Compound  Symmetry  Case  Functional  Result
AlN  F-43m  +2% biaxial strain in the (001) plane, other dimensions held  r2SCAN meta-GGA  average nearest-neighbor distance 1.916 Å; min. Al–1NN distance 1.916 Å; longest Al–neighbour distance in the first coordination sphere 1.916 Å
CdV2Te4  C2/m  cell parameters taken from MgV2Te4  r2SCAN meta-GGA  average nearest-neighbor distance 2.764 Å; Cd-site bond length averaged over the 6 nearest neighbours 2.978 Å
GaB3N2As2  Imm2  cell parameters taken from GaB3N2P2  r²SCAN+D3(BJ)  average nearest-neighbor distance 1.739 Å; As-site bond length averaged over the 3 nearest neighbours 1.898 Å
Ti2Rh2AsP  P-4m2  on the lattice of Zr2Rh2AsP  r2SCAN meta-GGA  average nearest-neighbor distance 2.597 Å; Ti-site bond length averaged over the 4 nearest neighbours 2.605 Å